According to DFT (PBEsol), SSeSr5Te3 in Cm has a hole effective mass (harmonic mean over directions) of 0.377 m₀, a G_VRH of 24.97 GPa, a VRH Young's modulus of 61.94 GPa, a maximum zone-centre vibrational frequency of the computational cell of 186.4 cm⁻¹, a Sr5S4Se–Sr5Te4Se mixing energy (C2/m endmembers as reference) of 21.09 meV atom⁻¹ and a Poisson's ratio (Hill) of 0.240.

According to r2SCAN meta-GGA, Ag2AlSe6Sr2Y in Cm (remark: doubtful) has a hole effective mass (harmonic mean over directions) of 0.396 m₀.

At the r²SCAN+D3(BJ) level, BaGe2O5 in P-1 (remark: doubtful) shows a hole effective mass (harmonic mean over directions) of 2.571 m₀.

At the r2SCAN meta-GGA level, AgScSe3Sr in Cmcm shows a hole effective mass (harmonic mean over directions) of 0.434 m₀.

At the DFT (PBEsol) level, BeHg2ZnTe4 in Pmm2 shows a hole effective mass (harmonic mean over directions) of 0.097 m₀, a G_VRH of 20.09 GPa, a VRH Young's modulus of 52.86 GPa, a Poisson's ratio (Hill) of 0.316 and a longitudinal sound velocity v_l (polycrystalline) of 3.268 km s⁻¹.

According to WC, Cl6Cu2InTl in R-3 (remark: doubtful) has a hole effective mass (harmonic mean over directions) of 4.737 m₀.

At the HISS+SOC level, Ag2In2TeSe3 in C2 shows a hole effective mass (harmonic mean over directions) of 0.242 m₀ and an AgInTe2–AgInSe2 mixing energy (I-42d endmembers as reference) of 7.883 meV atom⁻¹.

At the r2SCAN meta-GGA level, Cd2MgS4Zn in P-42m shows a hole effective mass (harmonic mean over directions) of 0.472 m₀, a maximum zone-centre vibrational frequency of the computational cell of 340.5 cm⁻¹ and a Mg3ZnS4–Cd3ZnS4 mixing energy (P-43m endmembers as reference) of 0.616 meV atom⁻¹.

At the rVV10 level, Pt2S6Sn in C2/m shows a hole effective mass (harmonic mean over directions) of 0.730 m₀.

According to DFT (PBEsol), BaMgOS in P63mc has a hole effective mass (harmonic mean over directions) of 2.940 m₀, a G_VRH of 24.79 GPa, a VRH Young's modulus of 65.17 GPa, an elastic tensor component C11 of 93.13 GPa and an elastic tensor component C12 of 47.78 GPa.

According to WC, Bi2CsKO5 in P1 (remark: doubtful) has a hole effective mass (harmonic mean over directions) of 1.229 m₀.

At the HLE17 level, CdS3Se3Zn5 in P3m1 shows a hole effective mass (harmonic mean over directions) of 0.526 m₀.

According to v2-sregTM, GaBiSe in P21/m has a hole effective mass (harmonic mean over directions) of 0.127 m₀.

At the r2SCAN meta-GGA level, La2O4SeTeY2 in Amm2 shows a hole effective mass (harmonic mean over directions) of 0.587 m₀, a maximum zone-centre vibrational frequency of the computational cell of 576.1 cm⁻¹ and a LaYO2Te–LaYO2Se mixing energy (I4mm endmembers as reference) of 6.692 meV atom⁻¹.

At the OFR2 level, Bi4MgO8 in P-1 shows a hole effective mass (harmonic mean over directions) of 1.231 m₀.

According to PBEsol+D3(BJ)-ATM, In2Al2SbAs3 in P-4m2 has a hole effective mass (harmonic mean over directions) of 0.106 m₀, a G_VRH of 28.84 GPa, a VRH Young's modulus of 75.18 GPa, an elastic tensor component C11 of 112.0 GPa and an elastic tensor component C12 of 31.39 GPa.